DFT results

## amorphous In-Ga oxide (In:Ga = 1:5), Ga atom (bonded to 5 O; 3.76 Å from the defect) at interstitial H (charge -1; as H on metal; nearest metals Ga at 1.6 Å, Ga at 2.1 Å, In at 2.9 Å, Ga at 3.0 Å and Ga at 3.0 Å)
r2SCAN results
remark: such values missed their lab check; a learned potential made the glass; usually not the lowest form at this charge
C_Q (e²qQ/h) of ⁷¹Ga: 20.8 MHz
asymmetry η_Q of the quadrupole coupling tensor: 0.89